First-principles data

* gas-phase dissociative electron attachment e⁻ + HNsBu2 → CH3CH2CH(CH3)NH + CH3CHCH2CH3⁻, parent molecule: di-sec-butylamine: CCSD(T)//ωB97X-D3(BJ) (remark: not checked against measurements) thermochemical threshold energy at 0 K 3.60 eV